HSE06 gives As substituting for Te next to Ag substituting for Cd in CdTe (remark: the host may rearrange around Ag_Cd–As_Te(0)) a spin magnetic moment in the 0 charge state of 0 Bohr magnetons.

r²SCAN predicts that a neutral Si vacancy in tetragonal Ta2Si (I4/mcm) (Si-rich) has a ΔEf of 3.64 eV.

r2SCAN+rVV10 gives monoclinic FeCoSe4 (P2/m) an exfoliation energy of 24.8 meV Å⁻², an E_exf per atom of 88 meV/atom, an exfoliation energy E_exf with the layer frozen at its bulk geometry of 33.5 meV Å⁻², a single-layer electronic density of states at the Fermi energy of 0.36 per eV per atom and a Φ_monolayer of 5.41 eV.

r²SCAN gives the (100) surface of CeCoIn5 (P4/mmm) (ending in half a plane of In over CeCoIn2) a surface energy σ of 1.02 J m⁻².

r²SCAN gives a substitutional P dopant next to a substitutional N dopant in Ge a pair binding energy ((N_Ge-P_Ge)[0] formed from N_Ge[−] + P_Ge[+], positive if bound) of 1.08 eV.

r²SCAN gives hexagonal InBiO2 (P63/mmc) a DOS at the Fermi level (SOC included) of 0.16 per eV per atom.

r²SCAN predicts that a trigonal TiZr2Ba3O9(10-12) slab (P-3m1) (half a layer of O termination above Ba3Zr2TiO3) has a tensile surface stress τ averaged over in-plane directions of 0.0 N/m.

DD-RSH-CAM predicts that Li substituting for Zn in trigonal Zn2TeSe (P3m1) (at (0, 0, 0), Wyckoff 1a) has an acceptor ionization energy (0/−) of 0.08 eV and an Ec − ε(0/−) of 1.89 eV.

r²SCAN predicts that N substituting for C next to Ga substituting for Si in 4H-SiC (P63mc) has a ΔE relative to the closest pair (lowest found, q = 0, d = 3.61 Å) of 0.57 eV and a ΔE relative to the closest pair (lowest found, q = 0, d = 3.62 Å) of 0.57 eV.

r2SCAN with HSE06 band edges gives Si substituting for N in rhombohedral In2C3N6 (R-3c) (equilibrated with the crystal's decomposition phases) (remark: further charges may be stable) a defect formation energy ΔHD,q (q = +3, EF = EV) of 0.72 eV, a defect formation energy ΔHD,q (q = +2, EF = EV) of 3.48 eV, a defect formation energy ΔHD,q (q = +1, EF = EV) of 4.76 eV, a defect formation energy ΔHD,q (q = 0, EF = EV) of 6.97 eV and a defect formation energy ΔHD,q (q = -1, EF = EV) of 9.02 eV.

HSE06 gives C on Ga's site next to Mn on Ga's site in wurtzite GaN (P63mc) an ε(3+/2+) − Ev of 0.47 eV, an Ec − ε(3+/2+) of 2.72 eV, an ε(2+/+) − Ev of 0.70 eV, an Ec − ε(2+/+) of 2.49 eV, an ε(+/0) − Ev of 1.16 eV and a donor ionization energy (+/0) of 2.03 eV.

r2SCAN with HSE06 band edges gives Mn substituting for Cu in tetragonal HgCuAgSiSe4 (I-4) (remark: further charges may be stable) a number of unpaired electrons per defect of charge +1 of 5.